First-principles data

Task: estimate the r2SCAN ΔSCF on r2SCAN+rVV10 geometries result for a W atom (bonded to O and 4 Cl, and to O of the surface) of intact adsorbed WOCl4 on bare (0001) surface of α-Al$_{2}$O$_{3}$ (coverage 0.73 per nm²) (remark: not checked against measurements; partly dissociated, with a bond stretched by over 18%; at best metastable, as a reacted form is lower; a bond of the surface opens; less sure for a transition metal in a compound).
Answer: W 4f7/2 CLS, initial-state component, relative to W bonded to O and 4 Cl in WOCl$_{4}$(g) 0.07 eV

Task: estimate the rev-vdW-DF2 result for the reaction Co(tmeda)Cl2* → Co(tmeda)Cl* + Cl* on Co/Si-terminated CoSi(100) precovered with 3.8 I per nm² (1.56 nm² cell, tmeda: tetramethylethylenediamine) (remark: the search may have missed a lower arrangement of the layer).
Answer: d$_{TS}$(Co-Cl), breaking bond 3.18 angstrom, magnitude of the imaginary frequency at the transition state in the rigid-slab approximation 74 cm^-1, net QTAIM charge on the adsorbate in the transition state -0.21 e and zero-point energy correction to the forward activation energy 0.00 eV

Task: estimate the r2SCAN+rVV10 result for one Y atom on free-standing monolayer 1H-MoSe2 with two neighbouring empty Se columns (remark: not checked against measurements; a trap on the path costs more to leave; the highest hop lies on one face, not in the crossing; leaving the opening costs more).
Answer: penetration barrier through the sheet from the landing site 0.74 eV

Task: estimate the HSE06 result for the O interstitial near the amorphous Al$_{2}$O$_{3}$/bixbyite In$_{2}$O$_{3}$(001) interface (0.0 Å into the amorphous Al2O3 from interface 2, bonded to 2 Al + 1 O at charge +2, bonded to 4 In at charge -2) (remark: one site in one model; a metastable level; this method missed its lab check; includes rebonding).
Answer: vertical level above valence band of bixbyite In2O3 (charge +1 to 0) 3.28 eV, E(q = 0, geometry of q = +1) − E(q = 0, relaxed geometry) 2.22 eV and 1D configuration coordinate offset ΔQ, charge states +1/0 10.9 amu^½ Å

Q: What does r2SCAN with half a core hole give for an O atom (neighbours Ga at 1.88 Å (which has 5 O), Ga at 1.92 Å (5 O), Ga at 1.92 Å (5 O)) in a-In-Ga-O (cation ratio In:Ga = 1:5) (defect-free, quenched sample 7, 1 eV broadening, energy scale calibrated to ZnO's measured peak) (remark: such values missed their lab check; a learned potential made the glass)?
A: The O K-edge absorption threshold (taken at a cross-section of 0.25 Mb) is 533.34 eV, the normalized first moment of the O K-edge XAS spectrum over 528–548 eV is 539.53 eV, the O K-edge XANES peak energy (peak 1 of 3) is 535.2 eV, the absorption peak position E$_{peak}$ at the O K edge (peak 2 of 3) is 539.0 eV and the O K-edge absorption peak energy (3rd of 3 peaks) is 543.8 eV.

Q: What does harmonic transition-state theory on rev-vdW-DF2 give for the reaction Ti(N(CH3)2)4* → Ti(CH3NCH2)(N(CH3)2)3* + H* on Si/Ti-terminated C54-TiSi2(131) (axes a < b < c) (remark: this method missed its lab check on barriers)?
A: The log10(k$_{1}$/s⁻¹), forward step, T = 200 °C is 5.1, the log10(k$_{1}$/s⁻¹), forward step, T = 300 °C is 6.5, the log10(k$_{1}$/s⁻¹), forward step, T = 400 °C is 7.5, the log10 of the reverse rate coefficient in s⁻¹ per surface site at 300 °C, for unit coverages of the reacting species is 2.1 and the log10 γ at 300 °C, γ = reaction probability per gas-surface collision is 0.0.

Q: What does rev-vdW-DF2 give for solid Cr(C15H39N4Si3) (C15H39N4Si3 has SMILES C[Si](C)(C)[N-]CCN(CC[N-][Si](C)(C)C)CC[N-][Si](C)(C)C) (molecular crystal, space group P21/c, 4 formula units per primitive cell) (remark: this method missed its lab check on differences between like compounds; this functional's sublimation energies depend on the pseudopotentials)?
A: The electronic energy change on sublimation (no vibrational terms) is 118.7 kJ/mol, the subl. enthalpy (298 K, ΔE$_{static}$ − 2RT approximation) is 113.7 kJ/mol, the negative of the intermolecular lattice energy is 130.5 kJ/mol and the energy change on relaxing an isolated molecule from its crystal geometry is -11.8 kJ/mol.

Q: What does r2SCAN give for C trapped at a vacancy of Ru in RuTi (Pm-3m) (C next to 1 Ru and 4 Ti, including the vacancy's formation, C taken from diamond, removed Ru referred to the pure element) (remark: not checked against measurements)?
A: The solution energy E$_{sol}$ excluding zero-point energy is 3.34 eV.

Task: estimate the r2SCAN result for Ni on Si's site near the interface of pseudomorphic Si0.75Ge0.25 on Si(001) (1.9 Å into the Si from interface 1, at a site bonded to 4 Si) (remark: one site in one model; shallow levels aren't counted).
Answer: energetically favoured charge state with E$_{F}$ at the top of the Si$_{0.75}$Ge$_{0.25}$ valence band 0.00 e and q(E$_{F}$ = E$_{CBM}$), Si$_{0.75}$Ge$_{0.25}$ -1 e

Q: What does r2SCAN give for Zn migration by the vacancy mechanism in zinc-blende AlAs (F-43m) (path: the lowest for long-range travel, on Al's site, paired with a vacancy of Al, charge -4) (remark: the pair may not be bound; a rival form or path lies close; not checked against measurements)?
A: The activation energy for migration under hydrostatic strain, volume change -1.5% is 1.749 eV, the activation energy for migration under hydrostatic strain, volume change +1.5% is 1.764 eV, the minimum hopping barrier among orientations at ε$_{biaxial}$ = +2% in the (001) plane is 1.642 eV, the migration energy at -1% strain under uniaxial stress along [110], most favorable orientation is 1.700 eV and the migration energy at +1% strain under uniaxial stress along [110], most favorable orientation is 1.730 eV.

Q: What does LAK on r2SCAN geometries give for an H on metal at an O vacancy holding one H (charge -1; with two electrons trapped on metals) in amorphous In-Ga-Zn-O (In:Ga:Zn = 2:1:3) (remark: such values missed their lab check, which had only other elements; a learned potential made the glass; most sites may ionize in a larger cell; some sites aren't minima in HSE06; some sites include a lasting rearrangement of the glass; most sites are probably less stable than at charge +1)?
A: The ²H quadrupole coupling e²qQ/h (C_Q), average magnitude over 25 sites is 0.057 MHz, the ²H quadrupole coupling e²qQ/h (C_Q), smallest magnitude among 25 sites is 0.034 MHz, the max. absolute ²H QCC (C_Q, 25 sites) is 0.093 MHz, the standard deviation (1σ) of the magnitude of the ²H quadrupolar coupling constant C_Q over 25 sites is 0.014 MHz, the average of abs(C_Q) for hydrogen-2 over the 4 sites where it is bound to 2 In is 0.047 MHz and the mean magnitude of the nuclear quadrupole coupling constant C_Q of ²H over the 5 sites bonded to 1 In and 1 Zn is 0.066 MHz.

Task: estimate the HSE06 result for V_O near the orthorhombic Hf$_{0.5}$Zr$_{0.5}$O$_{2}$(100)/amorphous Al$_{2}$O$_{3}$ interface (2.8 Å into the orthorhombic Hf0.5Zr0.5O2 from interface 2, at a site bonded to 2 Hf + 2 Zr) (remark: one site in one model).
Answer: total spin magnetic moment (q = +1) 1 Bohr magnetons, shortest Hf-Zr distance across the vacancy in charge state +1 3.56 angstrom and highest Hirshfeld atomic spin density, on Zr, q = +1 0.32 Bohr magnetons

Q: What does rev-vdW-DF2 give for the reaction Ni(CH$_{2}$CHCH$_{2}$)$_{2}$* → Ni(CH$_{2}$CHCH$_{2}$)(CH$_{2}$CCH$_{2}$)* + H* on Ni-terminated δ-Ni$_{2}$Si(100) (axes b < a < c) precovered with 8.6 SiCl per nm² (1.05 nm² cell) (remark: this method missed its lab check on clean surfaces' barriers; the surface itself rearranges; the layer rearranges into a lower form than its reference; an adsorbed state may be short-lived; the layer has a lower arrangement that the search missed; the layer rearranges into a higher form than its reference, and a lower one may exist; the barrier may be too low, as DFT didn't follow the whole path)?
A: The reverse activation barrier from the separately adsorbed products is 3.17 eV.

Task: estimate the TASK result for substitutional Ga on the Al site near the interface of Al$_{2}$O$_{3}$ on Al$_{0.25}$Ga$_{0.75}$N(0001) (4.8 Å into the amorphous Al2O3 from interface 1, the Ga face, (0001), of Al0.25Ga0.75N against Al2O3, at a site bonded to 4 O) (remark: one site in one model; shallow levels aren't counted).
Answer: energetically favoured charge state with E$_{F}$ at the top of the Al$_{0.25}$Ga$_{0.75}$N valence band 0.00 e and q(E$_{F}$ = E$_{CBM}$), Al$_{0.25}$Ga$_{0.75}$N -2 e

Task: estimate the B3LYP-D4/C-PCM with 12 explicit outer waters result for [Hf(H$_{3}$SiO$_{4}$)$_{2}$(OH)$_{4}$]²⁻(aq) (octahedral, singlet, ligand bound by 2 O, protonated at O ×6; ligand, in any protonation state: silicate).
Answer: average distance between Hf and the ligand's coordinating O 2.125 angstrom, mean Hf–OH bond distance 2.113 angstrom, total number of HBs donated to the outer solvating waters 6 and H-bond count with outer waters (solute as acceptor) 11

Q: What does HSE06-D3(BJ)//r2SCAN+rVV10 with a ωB97M-V cluster correction give for the etch step (*Ge)GeH(OH)2 + HF(g) → *GeH + GeHF(OH)2(g) (HF breaking the last Ge-Ge back bond) on Ge(111) surface with each topmost Ge atom bonded to one H atom (1.25 nm² cell) (remark: r2SCAN+rVV10 missed its lab check on barriers)?
A: The reaction barrier measured from the adsorbed initial state is 2.07 eV, the E(TS) − E(separated reactants) is 1.61 eV and the transition-state energy relative to the adsorbed products is 1.91 eV.